compound	space group	case	theory	result
AgCrTe₂ (10-10)	#166	4.5 Å film	r²SCAN	surface energy γ 0.5 J m-2
Mo3NiB3	Cmcm	Ta substituting for Mo (15-fold site), 1 in 18	vdW-DF2	electronic density of states near the Fermi level (within about 0.4 eV) 0.385 states/eV per atom